| compound | case | method | remark | In 1s binding energy shift in the initial-state approximation, relative to the In mean in the pristine film [eV] | In 1s binding energy shift in the initial-state approximation, relative to the same atom without the defect [eV] |
|---|---|---|---|---|---|
| non-crystalline In-Ga oxide of metal composition In:Ga = 3:1 | In atom (neighbours O at 2.05, 2.06, 2.11 and 2.23 Å; H at 2.10 Å; nearest metal In at 3.30 Å; 2.1 Å from the defect) at an O vacancy holding two H (charge +2; as one H on metal and a hydroxyl; the missing O was bonded to 4 In; nearest metals In at 2.2 Å, In at 2.2 Å, In at 2.2 Å, In at 2.7 Å and In at 3.8 Å) | r2SCAN | not checked against measurements; a learned potential made the glass; without the cell's charged background, about 0.2 eV higher per unit of positive charge; with the core hole its sign may differ | 0.75 | 0.63 |
| amorphous phase of In-Ga-Zn-O with 4:1:1 cation stoichiometry | In atom (with a share of the trapped electrons; neighbours O at 2.07, 2.22, 2.26 and 2.28 Å; nearest metal In at 2.83 Å; 1.9 Å from the defect) at an O vacancy holding one H (charge -1; as H on metal; the missing O was bonded to 3 In and 1 Zn; nearest metals In at 1.9 Å, Zn at 2.2 Å, In at 2.3 Å, In at 2.5 Å and Ga at 3.2 Å) | r2SCAN | not checked against measurements; a learned potential made the glass; it may ionize in a larger cell; metals trap two of the electrons, and in HSE06 such forms are almost never as stable as charge +1; without the cell's charged background, about 0.2 eV higher per unit of positive charge; with the core hole its sign may differ | -0.09 | 0.36 |
| non-crystalline In-Zn oxide of metal composition In:Zn = 2:1 | In atom (neighbours O at 2.05, 2.16, 2.16, 2.19 and 2.25 Å; nearest metal In at 3.02 Å; 2.42 Å from the defect) at an O vacancy (charge +2; the missing O was bonded to 2 In and 2 Zn; nearest metals Zn at 2.0 Å, In at 2.2 Å, Zn at 2.3 Å, In at 2.4 Å and In at 3.6 Å) | r2SCAN | not checked against measurements; a learned potential made the glass; includes a lasting rearrangement of the glass; without the cell's charged background, about 0.2 eV higher per unit of positive charge; with the core hole its sign may differ | 0.46 | 0.39 |
| non-crystalline In-Zn oxide of metal composition In:Zn = 1:1 | In atom (bonded to 5 O; 2.20 Å from the defect) at an O vacancy (charge +2; the missing O was bonded to 2 In and 2 Zn; nearest metals In at 2.2 Å, Zn at 2.3 Å, Zn at 2.5 Å, In at 2.7 Å and Zn at 2.9 Å) | r2SCAN | not checked against measurements; a learned potential made the glass; includes a lasting rearrangement of the glass; without the cell's charged background, about 0.2 eV higher per unit of positive charge; with the core hole its sign may differ | 0.01 | -0.07 |
| non-crystalline In-Zn oxide of metal composition In:Zn = 5:1 | In atom (bonded to 5 O; 2.81 Å from the defect) at interstitial H (charge -1; as H on metal; nearest metals In at 1.9 Å, In at 2.0 Å, In at 2.8 Å, Zn at 3.0 Å and In at 3.2 Å) | r2SCAN | not checked against measurements; a learned potential made the glass; usually not the lowest form at this charge; includes a lasting rearrangement of the glass; without the cell's charged background, about 0.2 eV higher per unit of positive charge; with the core hole its sign may differ | 0.03 | -0.03 |